DFT-r2SCAN gives LaNi6Si4 (space group P-6m2) a plasma frequency of 3.58 eV, a vF,rms of 3.52 ×10⁵ m/s, an interconnect figure of merit ρλ of 14.8 ×10⁻¹⁶ Ω m², a minimum plasma frequency of 3.16 eV, a maximum Drude plasma frequency of 4.31 eV and a resistivity × MFP along the best axis of 9.41 ×10⁻¹⁶ Ω m².

DFT-r2SCAN gives Ba2Ru2Ge2C (space group C2/m) a ρλ figure of merit along the worst transport axis of 56.3 ×10⁻¹⁶ Ω m².